Computed values

With PBE0-D3(BJ)//ωB97X-D3(BJ), we obtain for the gas-phase dissociative electron attachment e⁻ + Ti(NHtBu)(OMe)3 → Ti(NHtBu)(OMe)2⁻ + OCH3 (remark: not checked against measurements; a ground state's spin is unsure) a minimum energy thermochemically required for the reaction at 0 K of 4.03 eV.

With ωB97M-V//r2SCAN+rVV10, we obtain for the reaction Ga* + 3 F* + 3 NH3(g) → Ga vacancy + Ga(NH2)3(g) + 3 HF(g) at a top Ga atom (originally bonded to 5 F) on fivefold site of GaF3(01-12) (2.01 nm² supercell) (remark: r2SCAN+rVV10 missed its lab check on which materials etch) a ΔE_rxn per atom removed (overall reaction) of 5.85 eV.